First-principles data

Within r2SCAN, against HSE06's band edges, Al(Si) in ordered CdSn₀.₅Si₀.₅P₂ [I4̄] is found to have a donor level below the CBM of 1.78 eV, an acceptor level above the VBM of 0.18 eV and a deepest defect level measured from the nearest band edge of 0.18 eV. Within r2SCAN+rVV10, against HSE06's band edges, Mg(In) in In₇Te₁₀ [R32] is found to have a donor level below the CBM of 1.18 eV, an acceptor level above the VBM of 0.54 eV and a deepest defect level measured from the nearest band edge of 0.54 eV. W₂LuLiO₈ [P2/c] was studied in DFT (r2SCAN), where its shear modulus equals 46 GPa and its elastic modulus equals 121 GPa. Within DFT (r2SCAN), BeCd₃S₄ [I4̄2m] is found to have a formation energy per atom of -0.88 eV atom⁻¹.